Computed values

When TiZr₃O₆Se₂ (space group Pm) is calculated with SCAN (remark: doubtful), the electron effective mass is 2.87 mₑ.

When MgNaKF₄ (space group I4mm) (biaxial ε_∥ = -3.6%, (001) plane) is calculated with mBJ, the electron effective mass is 0.64 mₑ.

When ordered CaBr₁.₅Cl₀.₅ (space group Pm) is calculated with PBEsol, the electron effective mass is 0.72 mₑ.

When ScAlO3 (space group R32) is calculated with GLLB-SC (remark: doubtful), the electron effective mass is 1.06 mₑ.